{"compound": "InGaZnO4 in the amorphous phase", "system": "In atom (bonded to 5 O; 3.98 Å from the defect) at interstitial H (charge -1; as a hydroxyl; nearest metals Zn at 2.4 Å, Ga at 2.4 Å, Zn at 2.5 Å, In at 2.7 Å and In at 2.8 Å)", "method": "r2SCAN meta-GGA", "remark": "such values missed their lab check, which had only other elements; a learned potential made the glass; metals trap two of the electrons, and in HSE06 such forms are almost never as stable as charge +1", "¹¹⁵In nuclear quadrupole coupling constant (C_Q) [MHz]": 235, "asymmetry η_Q of the quadrupole coupling tensor": 0.66}
{"compound": "amorphous In-Ga-Zn oxide (In:Ga:Zn = 4:1:1)", "system": "In atom (bonded to 6 O; 3.92 Å from the defect) at an O vacancy holding one H (charge +1; as H on metal; the missing O was bonded to 3 In and 1 Zn; nearest metals Zn at 1.9 Å, In at 2.1 Å, In at 2.2 Å, In at 2.4 Å and In at 3.6 Å)", "method": "LAK on r²SCAN geometries", "remark": "such values missed their lab check, which had only other elements; a learned potential made the glass", "¹¹⁵In nuclear quadrupole coupling constant (C_Q) [MHz]": 145}
{"compound": "amorphous In-Ga oxide (In:Ga = 3:1)", "system": "In atom (bonded to 5 O and 1 H; to 6 O without the defect; 2.06 Å from the defect) at an O vacancy holding one H (charge +1; as H on metal; the missing O was bonded to 1 In and 2 Ga; nearest metals Ga at 1.8 Å, Ga at 2.2 Å, In at 2.3 Å, In at 3.2 Å and Ga at 3.2 Å)", "method": "HSE06 on r²SCAN geometries", "remark": "such values missed their lab check, which had only other elements; a learned potential made the glass", "¹¹⁵In nuclear quadrupole coupling constant (C_Q) [MHz]": 205}
{"compound": "amorphous In2O3", "system": "In atom (bonded to 6 O; 3.19 Å from the defect) at interstitial H (charge -1; as a hydroxyl; nearest metals In at 2.7 Å, In at 2.7 Å, In at 2.8 Å, In at 3.0 Å and In at 3.1 Å)", "method": "HSE06 on r²SCAN geometries", "remark": "such values missed their lab check, which had only other elements; a learned potential made the glass; it may ionize in a larger cell; metals trap two of the electrons, and in HSE06 such forms are almost never as stable as charge +1", "¹¹⁵In nuclear quadrupole coupling constant (C_Q) [MHz]": 199}
{"compound": "amorphous In-Ga-Zn-O (In:Ga:Zn = 5:1:3)", "system": "In atom (neighbours O at 2.09, 2.18, 2.27, 2.28 and 2.40 Å; H at 1.78 Å; nearest metal Zn at 2.92 Å; 1.78 Å from the defect) at interstitial H (charge -1; as H on metal; nearest metals In at 1.8 Å, Zn at 1.9 Å, In at 2.7 Å, Zn at 2.8 Å and Zn at 3.6 Å)", "method": "LAK on r²SCAN geometries", "remark": "such values missed their lab check, which had only other elements; a learned potential made the glass; usually not the lowest form at this charge", "¹¹⁵In nuclear quadrupole coupling constant (C_Q) [MHz]": -358, "asymmetry η_Q of the quadrupole coupling tensor": 0.57}
{"compound": "amorphous In-Ga-Zn oxide (In:Ga:Zn = 2:1:1)", "system": "In atom (bonded to 4 O at 2.04 to 2.11 Å), defect-free, quenched sample 6", "method": "LAK on r²SCAN geometries", "remark": "such values missed their lab check, which had only other elements; a learned potential made the glass", "¹¹⁵In nuclear quadrupole coupling constant (C_Q) [MHz]": 109}
{"compound": "amorphous In-Ga-Zn-O (In:Ga:Zn = 3:2:1)", "system": "In atom (bonded to 5 O; 3.80 Å from the defect) at interstitial H (charge +1; as a hydroxyl; nearest metals Ga at 2.4 Å, Zn at 2.5 Å, Ga at 3.1 Å, In at 3.2 Å and Zn at 3.7 Å)", "method": "HSE06 on r²SCAN geometries", "remark": "such values missed their lab check, which had only other elements; a learned potential made the glass", "¹¹⁵In nuclear quadrupole coupling constant (C_Q) [MHz]": 245}
{"compound": "amorphous In-Zn oxide (In:Zn = 1:1)", "system": "In atom (bonded to 5 O; to 6 O without the defect; 2.47 Å from the defect) at an O vacancy (charge +2; the missing O was bonded to 2 In and 2 Zn; nearest metals Zn at 2.3 Å, In at 2.5 Å, In at 2.7 Å, Zn at 3.1 Å and Zn at 3.2 Å)", "method": "LAK on r²SCAN geometries", "remark": "such values missed their lab check, which had only other elements; a learned potential made the glass", "¹¹⁵In nuclear quadrupole coupling constant (C_Q) [MHz]": -220}
{"compound": "amorphous In-Ga-Zn-O (In:Ga:Zn = 4:2:3)", "system": "In atom (bonded to 6 O; 3.71 Å from the defect) at an O vacancy holding one H (charge -1; as H on metal; the missing O was bonded to 3 In and 1 Zn; nearest metals In at 1.9 Å, In at 2.2 Å, In at 2.2 Å, In at 2.4 Å and Zn at 2.9 Å)", "method": "LAK on r²SCAN geometries", "remark": "such values missed their lab check, which had only other elements; a learned potential made the glass; it may ionize in a larger cell; metals trap two of the electrons, and in HSE06 such forms are almost never as stable as charge +1", "¹¹⁵In nuclear quadrupole coupling constant (C_Q) [MHz]": 62}
{"compound": "amorphous In-Ga-Zn-O (In:Ga:Zn = 2:1:3)", "system": "In atom (bonded to 5 O at 2.05 to 2.21 Å), sample 1, generated by quenching, no defect introduced", "method": "LAK on r²SCAN geometries", "remark": "such values missed their lab check, which had only other elements; a learned potential made the glass; the sign means little, as η is near 1", "¹¹⁵In nuclear quadrupole coupling constant (C_Q) [MHz]": 276}